When gaseous Ta(SH) (name: (sulfanyl)tantalum) is calculated with B2GP-PLYP-D3(BJ)//ωB97X-D3(BJ) (remark: the singlet is spin-contaminated, so the true gap is probably about twice this; a ground state's spin is unsure; spin-contaminated), the singlet–triplet splitting ΔEST (singlet minus triplet, no ZPE) is 0.32 eV.
When gaseous ZrI2 (name: zirconium diiodide) is calculated with ωB97M-V//ωB97X-D3(BJ) (remark: the singlet is spin-contaminated, so the true gap is probably about twice this), the singlet–triplet splitting ΔEST (singlet minus triplet, no ZPE) is 0.08 eV.
When gaseous WSCl⁺ (triplet, cation of: chlorosulfidotungsten) is calculated with r2SCAN-D4//ωB97X-D3(BJ) (remark: the singlet is spin-contaminated, so the true gap is probably about twice this), the singlet–triplet splitting ΔEST (singlet minus triplet, no ZPE) is 0.25 eV.
We ran ωB97M-V//ωB97X-D3(BJ) on gaseous In(AsH3)⁻ (triplet, anion of: (arsine)indium) (remark: the singlet is spin-contaminated, so the true gap is probably about twice this) and found that its singlet–triplet splitting ΔEST (singlet minus triplet, no ZPE) is 0.11 eV.
We ran ωB97M-V//ωB97X-D3(BJ) on gaseous S2 (name: disulfur) (remark: the singlet is spin-contaminated, so the true gap is probably about twice this) and found that its singlet–triplet splitting ΔEST (singlet minus triplet, no ZPE) is 0.27 eV.
When gaseous Sn(O2CH)⁻ (triplet, rearranged, anion of: (formato)tin) is calculated with ωB97M-V//ωB97X-D3(BJ) (remark: the singlet is spin-contaminated, so the true gap is probably about twice this), the singlet–triplet splitting ΔEST (singlet minus triplet, no ZPE) is 0.18 eV.
We ran PBE0-D3(BJ)//ωB97X-D3(BJ) on gaseous Rh(CO)⁺ (triplet, cation of: carbonylrhodium) (remark: the singlet is spin-contaminated, so the true gap is probably about twice this) and found that its singlet–triplet splitting ΔEST (singlet minus triplet, no ZPE) is 0.27 eV.
When gaseous TiH⁻ (triplet, anion of: titanium monohydride) is calculated with B2GP-PLYP-D3(BJ)//ωB97X-D3(BJ) (remark: the singlet is spin-contaminated, so the true gap is probably about twice this), the singlet–triplet splitting ΔEST (singlet minus triplet, no ZPE) is 0.54 eV.
When gaseous Ge(SH)⁻ (triplet, anion of: (sulfanyl)germanium) is calculated with r2SCAN-D4//ωB97X-D3(BJ) (remark: the singlet is spin-contaminated, so the true gap is probably about twice this), the singlet–triplet splitting ΔEST (singlet minus triplet, no ZPE) is 0.17 eV.
We ran PBE0-D3(BJ)//ωB97X-D3(BJ) on gaseous TeO (name: tellurium monoxide) (remark: the singlet is spin-contaminated, so the true gap is probably about twice this) and found that its singlet–triplet splitting ΔEST (singlet minus triplet, no ZPE) is 0.28 eV.
We ran r2SCAN-D4//ωB97X-D3(BJ) on gaseous Se(OH)⁺ (triplet, cation of: hydroxoselenium) (remark: the singlet is spin-contaminated, so the true gap is probably about twice this) and found that its singlet–triplet splitting ΔEST (singlet minus triplet, no ZPE) is 0.30 eV.
When gaseous Si(SiH3)⁻ (triplet, anion of: (silyl)silicon) is calculated with r2SCAN-D4//ωB97X-D3(BJ) (remark: the singlet is spin-contaminated, so the true gap is probably about twice this), the singlet–triplet splitting ΔEST (singlet minus triplet, no ZPE) is 0.16 eV.
We ran r2SCAN-D4//ωB97X-D3(BJ) on gaseous Os(OH)2 (name: dihydroxoosmium) (remark: the singlet is spin-contaminated, so the true gap may differ much; a ground state's spin is unsure) and found that its singlet–triplet splitting ΔEST (singlet minus triplet, no ZPE) is 0.11 eV.
When gaseous SnMe⁻ (triplet, anion of: methyltin) is calculated with r2SCAN-D4//ωB97X-D3(BJ) (remark: the singlet is spin-contaminated, so the true gap is probably about twice this), the singlet–triplet splitting ΔEST (singlet minus triplet, no ZPE) is 0.19 eV.
When gaseous RhOCl (name: chlorooxorhodium) is calculated with ωB97M-V//ωB97X-D3(BJ) (remark: the singlet is spin-contaminated, so the true gap is probably about twice this), the singlet–triplet splitting ΔEST (singlet minus triplet, no ZPE) is 0.26 eV.
When gaseous RhCp (name: (cyclopentadienyl)rhodium) is calculated with PBE0-D3(BJ)//ωB97X-D3(BJ) (remark: the singlet is spin-contaminated, so the true gap is probably about twice this), the singlet–triplet splitting ΔEST (singlet minus triplet, no ZPE) is 0.27 eV.
We ran r2SCAN-D4//ωB97X-D3(BJ) on gaseous IrF4⁻ (triplet, anion of: iridium tetrafluoride) (remark: the singlet is spin-contaminated, so the true gap is probably about twice this) and found that its singlet–triplet splitting ΔEST (singlet minus triplet, no ZPE) is 0.36 eV.
We ran r2SCAN-D4//ωB97X-D3(BJ) on gaseous NClBr⁻ (triplet, in loosely held pieces, anion of: bromochloronitrogen) and found that its singlet–triplet splitting ΔEST (singlet minus triplet, no ZPE) is 0.53 eV.
When gaseous AgS⁺ (triplet, cation of: silver monosulfide) is calculated with B2GP-PLYP-D3(BJ)//ωB97X-D3(BJ) (remark: the singlet is spin-contaminated, so the true gap is probably about twice this), the singlet–triplet splitting ΔEST (singlet minus triplet, no ZPE) is 0.46 eV.
We ran B2GP-PLYP-D3(BJ)//ωB97X-D3(BJ) on gaseous Ti(SH)2 (name: bis(sulfanyl)titanium) (remark: the singlet is spin-contaminated, so the true gap is probably about twice this) and found that its singlet–triplet splitting ΔEST (singlet minus triplet, no ZPE) is 0.42 eV.
We ran PBE0-D3(BJ)//ωB97X-D3(BJ) on gaseous NiOBr⁻ (triplet, anion of: bromooxonickel) (remark: the singlet is spin-contaminated, so the true gap is probably about twice this) and found that its singlet–triplet splitting ΔEST (singlet minus triplet, no ZPE) is 0.48 eV.
When gaseous Ni(OH)(acac) (name: (acetylacetonato)(hydroxo)nickel) is calculated with ωB97M-V//ωB97X-D3(BJ) (remark: the singlet is spin-contaminated, so the true gap may differ much), the singlet–triplet splitting ΔEST (singlet minus triplet, no ZPE) is 0.42 eV.
We ran B2GP-PLYP-D3(BJ)//ωB97X-D3(BJ) on gaseous RhBr2⁺ (triplet, cation of: rhodium dibromide) (remark: the singlet is spin-contaminated, so the true gap is probably about twice this; a ground state's spin is unsure; spin-contaminated) and found that its singlet–triplet splitting ΔEST (singlet minus triplet, no ZPE) is -0.17 eV.
When gaseous Nb(NtBu)⁻ (triplet, anion of: (tert-butylimido)niobium) is calculated with B2GP-PLYP-D3(BJ)//ωB97X-D3(BJ) (remark: the singlet is spin-contaminated, so the true gap is probably about twice this; spin-contaminated), the singlet–triplet splitting ΔEST (singlet minus triplet, no ZPE) is 0.24 eV.